Simulation summary

MgTe (magnesium telluride), (001)-cut slab, around 12 angstroms thick, outermost tellurium swapped out for selenium; HSE06@PBE; electron affinity 3.53 eV
FeNiB2 (P21/m), (010) surface, 7.5 Å film; DFT-LDA (remark: doubtful); electron affinity 5.42 eV
ordered Sn0.5Ge0.5Se (Pmc2_1), 2D slab, 3 monolayers; r2SCAN meta-GGA (remark: doubtful); electron affinity 3.22 eV
MgCd2S2Se (P3m1), (11-20) surface, 4.2 Å film; PBEsol+D3; electron affinity 3.49 eV
Ge2N4Sn (010) (P2_1/m), thickness t = 6.4 Å; DFT (PBE); electron affinity 5.41 eV
Ga2InSb3 (11-20) (P3m1), thickness t = 4.4 Å; DFT (PBEsol); electron affinity 3.88 eV
NaI (sodium iodide), (110)-cut slab, around 11 angstroms thick, outermost sodium swapped out for lithium; DFT (PBEsol); electron affinity 2.76 eV
LaNbO4 (lanthanum orthoniobate) (I4_1/a), (001)-oriented surface, thickness t = 8.6 Å; DFT (PBEsol); electron affinity 2.97 eV
monoclinic caustic soda (010), thickness t = 8.4 Å; r2SCAN meta-GGA; electron affinity 1.19 eV
cubic aluminium nitride (110) (F-43m), thickness t = 15.5 Å; r2SCAN meta-GGA; electron affinity 2.52 eV; vs experiment: AlN (P63mc): electron affinity 1.9 eV
CdHg2Te3, (010)-cut slab, roughly 14 Å in thickness, a {110} face of the cubic parent, outermost tellurium substituted with sulfur; r2SCAN meta-GGA; electron affinity 5.02 eV
ordered AlAs0.75Sb0.25 (010) (Cm), thickness t = 4.1 Å; DFT (PBE); electron affinity 3.70 eV